Simulation summary

[r²SCAN+rVV10//rev-vdW-DF2] the reaction TiCpCl3* → TiCpCl2* + Cl* on Al-terminated Al3Ti(110) precovered with 17.1 H per nm², 1.4 nm² cell (remark: the same calculation in rev-vdW-DF2 missed its lab check on clean surfaces' barriers; the layer rearranges into a higher form than its reference, and a lower one may exist; the search may have missed a lower arrangement of the layer; any barrier to entering the layer is left out): energy of the transition state relative to the gas-phase reactant = -1.27 eV
[DFT (r2SCAN)] ZnO (P63mc), wurtzite structure, in compression along [0001], other stresses relaxed: transverse strain (perpendicular to the load and to [2-1-10], at 0.8% compressive strain) = 0.3 %, transverse strain (perpendicular to the load and to [2-1-10], at 2% compressive strain) = 0.7 %, transverse strain (perpendicular to the load and to [2-1-10], at 4% compressive strain) = 1.4 %, transverse strain (perpendicular to the load and to [2-1-10], at 6% compressive strain) = 2.1 %, transverse strain (perpendicular to the load and to [2-1-10], at 8% compressive strain) = 2.9 %, transverse strain (perpendicular to the load and to [2-1-10], at 8.8% compressive strain) = 3.2 %
[DFT (r2SCAN)] NbAl3 (I4/mmm), Na migration by the vacancy mechanism, on Al's site, paired with a vacancy of Al (remark: this method missed its lab check; an upper bound): activation energy of diffusion at a fixed vacancy concentration = 1.52 eV
[G0W0@ωB97X-D3(BJ)//ωB97X-D3(BJ)] gaseous ScCl3(AsH3), name: (arsine)trichloroscandium (remark: not checked against measurements): binding energy of occupied level 7 (counted from the highest, with levels of like energy grouped) = 22.4 eV, binding energy of occupied level 8 (counted from the highest, with levels of like energy grouped) = 23.9 eV
[PBEsol ΔSCF on r²SCAN+rVV10 geometries] clean Al(111) surface, surface Al atom (bonded to 9 Al, and to Mo of the adsorbate; 0.1 Å below the adsorbate-free surface's top heavy atom) beside intact adsorbed MoCl5, surface coverage 0.91 nm⁻² (remark: its lab check passed, but had no case like this; may be in another magnetic state): core-level Al 2p3/2 binding energy (from the Fermi level, calibrated to one measured line) = 71.65 eV, core-level Al 2p3/2 binding-energy shift (relative to the substrate's own line) = -1.00 eV
[hybrid DFT (HSE06)] ordered Hf₀.₅Zr₀.₅O₂ (Pc), complex of substitutional F on the O site and substitutional Mg on the Hf site, polar orthorhombic phase, Hf and Zr in alternate (001) planes, charge 0, spin 1/2, on the O site with 1 Hf and 2 Zr at a mean 2.11 Å, about C1 symmetry, nucleus: Zr with 7 O at 2.01 to 2.27 Å, 2.27 Å from the atom with the most spin (remark: this charge is never the stable one; the isotropic part is numerically unsure by about 3 MHz; the isotropic part lacks core polarization): principal ⁹¹Zr hyperfine value (smallest in size) = 8.41 MHz, principal ⁹¹Zr hyperfine value (middle in size) = 8.47 MHz, principal ⁹¹Zr hyperfine value (largest in size) = 9.20 MHz
[rev-vdW-DF2] CHCHNH2 adsorbed on Ni/Si-terminated NiSi(010) (axes b < a < c) (remark: this method missed its lab check): formation energy (against CH4(g), NH3(g) and H2(g)) = 1.44 eV
[DFT (r2SCAN)] amorphous In-Zn oxide (In:Zn = 1:5), Zn atom (bonded to 4 O; 2.99 Å from the defect) at interstitial H (charge -1; as a hydroxyl; nearest metals Zn at 2.4 Å, Zn at 2.5 Å, Zn at 2.7 Å, Zn at 2.8 Å and Zn at 2.8 Å) (remark: such values missed their lab check; a learned potential made the glass; it may ionize in a larger cell; metals trap two of the electrons, and in HSE06 such forms are almost never as stable as charge +1; the sign means little, as η is near 1): quadrupole coupling C_Q of ⁶⁷Zn = 16.3 MHz, field-gradient asymmetry η = 0.90
[DFT (r2SCAN)] Si (Fd-3m), interstitial O at the Frank partial of vacancy type, Burgers vector 1/3⟨111⟩, line along ⟨110⟩, fault plane (111), core structure: 5/7 ring, with every atom fourfold, one defect per 15.4 Å of line: distance from O to its nearest atom (in the bulk, charge 0) = 1.61 Å, Löwdin charge of O (in the bulk, charge 0) = -0.81 e, relaxation volume (in the bulk, charge 0) = 12.3 Å³
[r²SCAN+rVV10] α-cristobalite SiO₂(101) with a single-silanol density of 4.9 nm⁻², band of the rock of CH3 bonded to Si (mixed with the motion of the slab's own bonds; the 3rd highest in wavenumber of 3 such; one mode per cell) at the reacting site after the step O-H* + SiMe3(NMe2) → O-SiMe3* + HNMe2, supercell cross-section 1.6 nm² (remark: such values missed their lab check in r2SCAN+rVV10; the product may have lower forms; less sure, as it couples to atoms that were held): harmonic wavenumber = 678 cm-1
[r²SCAN+rVV10] amorphous phase of HfAl₂O₅, one Kr atom, at one cell's bottleneck, in a ring of 4 Al, 1 Hf and 5 O atoms, centred 1 Å from the nearest atom of the undisturbed glass, closest contact Kr to O 2.55 Å, at the transition state (remark: a learned potential made the glass; bonds of the glass change; one of the path's saddles is unconfirmed, so the barrier may be too low; a lower path may be missing): Bader charge of Kr = -0.04 e, largest displacement of an atom of the glass = 1.61 Å, strain energy of the glass = 3.66 eV
[transition-state theory on rev-vdW-DF2//r²SCAN+rVV10] hydroxylated bixbyite Y₂O₃(111) with 3.1 bridging OH/nm², reaction O-H* + Ti(NMe2)4 → O-Ti(NMe2)3* + HNMe2 (first ligand exchange), periodic surface cell, 1.94 nm² (remark: r2SCAN+rVV10 missed its lab check on barriers; a higher saddle may lie on the way; other bonds change too): log10 of the rate constant of crossing the barrier in s⁻¹ (from the adsorbed state, 100 °C) = 0.7, log10 of the rate constant of crossing the barrier in s⁻¹ (from the adsorbed state, 200 °C) = 3.3, log10 of the rate constant of crossing the barrier in s⁻¹ (from the adsorbed state, 300 °C) = 5.0, log10 of the rate constant of crossing the barrier in s⁻¹ (from the adsorbed state, 400 °C) = 6.2
[r²SCAN on HSE06 geometries] wurtzite gallium nitride, complex of substitutional As on the N site and substitutional Fe on the Ga site, charge 0, spin 5/2, about C3v symmetry, nucleus: Ga with 4 N at 1.93 to 1.97 Å, 2.89 Å from the atom with the most spin, mean of 3 alike: quadrupole coupling eQVzz/h of ⁶⁹Ga = -7.66 MHz, net spin on the atom (in its Voronoi cell) = 0.007 electrons
[optB86b-vdW on r²SCAN geometries] titanium silicon carbide (P6₃/mmc), substitutional Pd on the Si site (remark: not checked against measurements): solution energy (against bulk Pd and bulk Si) = 0.63 eV
[HSE06 on r²SCAN+rVV10 geometries] polar Pca2₁ HfO₂ with cation-site fractions of 6.25% Mg and 6.25% W, σ = 0, one Hf₂₈Mg₂W₂O₆₄ SQS supercell, coherent polarization reversal with polar/spacer layer exchange: computed band gap (at the transition state) = 4.3 eV
[HSE06 on r²SCAN+rVV10 geometries] layered hexagonal (held flat) AlN with Mg on 16.7% of the cation sites and Ti on 16.7% of the cation sites, clamped to the wurtzite phase's (0001) plane at -1% biaxial strain, one quasi-random Al32Mg8Ti8N48 cell (remark: this method missed its lab check): computed band gap (counting any defect levels) = 1.5 eV